DFT results

orthorhombic MgMoO$_{4}$ (No. 63), T = 600 K by r2SCAN -> third-order force as a percentage of the second-order force for classical thermal displacements 19, four-phonon percentage of the total scattering rate of heat-carrying phonons 13, coherences' conductivity κ$_{C}$ as a percentage of total lattice thermal conductivity 12
tetragonal HfZrON$_{2}$ (No. 107), T = 300 K by r2SCAN -> third-order force as a percentage of the second-order force for classical thermal displacements 12, four-phonon percentage of the total scattering rate of heat-carrying phonons 11, coherences' conductivity κ$_{C}$ as a percentage of total lattice thermal conductivity 1
bixbyite-type Tb$_{2}$O$_{3}$, T = 300 K by r2SCAN -> third-order force as a percentage of the second-order force for classical thermal displacements 15, four-phonon percentage of the total scattering rate of heat-carrying phonons 2, coherences' conductivity κ$_{C}$ as a percentage of total lattice thermal conductivity 6
orthorhombic InAlS$_{3}$ (No. 36), T = 300 K by r2SCAN+rVV10 -> third-order force as a percentage of the second-order force for classical thermal displacements 18, four-phonon percentage of the total scattering rate of heat-carrying phonons 6, coherences' conductivity κ$_{C}$ as a percentage of total lattice thermal conductivity 2